DFT results

When a sulfur–vacancy defect pair (S_N–V_B) in c-boron nitride (charge -1, spin 1/2, about C3v symmetry, nucleus: N with 4 B at 1.55 to 1.60 Å, 4.81 Å from the atom with the most spin, mean of 3 alike) is calculated with DD-PBE0 on HSE06 geometries, the isotropic hyperfine parameter A_iso of ¹⁴N is 3.40 MHz, the axial part b of the ¹⁴N hyperfine interaction (A∥ = a_iso + 2b) is 0.80 MHz, the CQ(¹⁴N) is -0.25 MHz and the spin density integrated over the atom's Voronoi cell is 0.013 electrons.
We ran HSE06 on mercury replacing silicon (Hg_Si) in β-trisilicon tetranitride (charge 0, spin 1, about Cs symmetry, nucleus: N with 2 Si at 1.73 Å and 1 Hg at 2.16 Å, with the most spin) and found that its isotropic hyperfine parameter A_iso of ¹⁴N is 13.6 MHz, its axial part b of the ¹⁴N hyperfine interaction (A∥ = a_iso + 2b) is 17.9 MHz, its CQ(¹⁴N) is 4.39 MHz, its electric field gradient asymmetry parameter is 0.47, its spin density integrated over the atom's Voronoi cell is 0.738 electrons and its s-orbital spin population in the atom's PAW sphere is 0.019 electrons.
We ran PBEsol on HSE06 geometries on Si on Al's site next to Ti on Al's site in wurtzite AlN (P63mc) (charge -1, spin 3/2, about C1 symmetry, nucleus: N with 4 Al at 1.85 to 1.91 Å, 3.51 Å from the atom with the most spin) and found that its isotropic hyperfine parameter A_iso of ¹⁴N is 14.3 MHz, its axial part b of the ¹⁴N hyperfine interaction (A∥ = a_iso + 2b) is 0.79 MHz, its CQ(¹⁴N) is -0.11 MHz and its spin density integrated over the atom's Voronoi cell is 0.075 electrons.
We ran PBEsol on HSE06 geometries on an aluminum–magnesium defect pair (Al_Ga–Mg_Ga) in hexagonal gallium mononitride (charge 0, spin 1/2, about C1 symmetry, nucleus: N with 3 Ga at 1.90 to 1.91 Å and 1 Mg at 2.05 Å, with the most spin) (remark: may not be the lowest state of this charge; not fully relaxed; the cell is far too small for this state; not a gapped ground state in this method) and found that its isotropic hyperfine parameter A_iso of ¹⁴N is 0.83 MHz, its axial part b of the ¹⁴N hyperfine interaction (A∥ = a_iso + 2b) is 1.72 MHz, its CQ(¹⁴N) is -1.61 MHz and its spin density integrated over the atom's Voronoi cell is 0.040 electrons.
We ran DD-PBE0 on HSE06 geometries on Co on Si's site in Si2N2O (Cmc21) (charge +1, spin 3, about C1 symmetry, nucleus: N with 2 Si at 1.75 to 1.76 Å and 1 Co at 1.91 Å, 1.91 Å from the atom with the most spin) and found that its isotropic hyperfine parameter A_iso of ¹⁴N is 11.2 MHz, its axial part b of the ¹⁴N hyperfine interaction (A∥ = a_iso + 2b) is 5.17 MHz, its CQ(¹⁴N) is 3.87 MHz and its spin density integrated over the atom's Voronoi cell is 0.845 electrons.
We ran PBEsol on HSE06 geometries on Mg on Hf's site next to N on O's site in monoclinic HfO2 (P21/c) (charge 0, spin 1/2, on the O site with 3 Hf at a mean 2.08 Å, about C1 symmetry, nucleus: N with 1 O at 1.37 Å, 2 Hf at 2.21 to 2.24 Å and 1 Mg at 2.37 Å, part of the defect and with the most spin) and found that its isotropic hyperfine parameter A_iso of ¹⁴N is 19.5 MHz, its axial part b of the ¹⁴N hyperfine interaction (A∥ = a_iso + 2b) is 32.2 MHz, its CQ(¹⁴N) is -6.20 MHz and its spin density integrated over the atom's Voronoi cell is 0.631 electrons.